ωB97X-D3(BJ) gives gaseous CFBr2I⁻ (doublet, anion of: dibromofluoroiodomethane) an internuclear separation R(C–F) of 1.345 Å, a central atom–ligand distance d(C–Br) of 1.967 Å, an internuclear separation R(C–I) of 2.704 Å, a Br–C–Br interatomic angle of 109 °, a Br–C–F interatomic angle of 107 ° and a Br–C–I interatomic angle of 113 °. ωB97X-D3(BJ) predicts that gaseous CFClI⁻ (singlet, anion of: chlorofluoroiodomethyl radical) has an internuclear separation R(C–F) of 1.359 Å, an internuclear separation R(C–Cl) of 1.886 Å, an internuclear separation R(C–I) of 2.425 Å, a Cl–C–F interatomic angle of 102 °, a Cl–C–I interatomic angle of 102 ° and a F–C–I interatomic angle of 101 °.